DFT results

optPBE-vdW gives a thin film exposing the (110) face of dimanganese arsenide (approximately 8 Å thick, with Cu on the outermost Mn sites) (remark: doubtful) a workfunction of 4.60 eV.
DFT-PBEsol predicts that a (1 0 0)-oriented Hf4Se surface in I-42d, No. 122 (thickness t = 16.5 Å) has a workfunction of 3.28 eV.
hybrid DFT (HSE06) predicts that a (10-10)-oriented Sc3Ru3BP2 surface in P-62m, No. 189 (thickness t = 22.6 Å) has a workfunction of 3.54 eV.
DFT (r2SCAN) gives the (11-20) surface of CoPtNiAl in R3m (8.1 Å film) a workfunction of 4.51 eV.
DFT-PBEsol gives a (0 1 0)-oriented SnSi3CGe3 surface in Amm2, No. 38 (thickness t = 12.3 Å) a workfunction of 4.68 eV.
DFT (r2SCAN) gives a (1 0 0)-oriented AgIn8 surface in I4/mmm, No. 139 (thickness t = 9.8 Å) a workfunction of 3.96 eV.
r2SCAN+SOC gives the (101) surface of Ti5Te4 in I4/m (13.8 Å film) a workfunction of 3.65 eV.
AM05 predicts that a (0 1 0)-oriented La2NiAu2 surface in C2/m, No. 12 (thickness t = 4.0 Å) has a workfunction of 1.72 eV.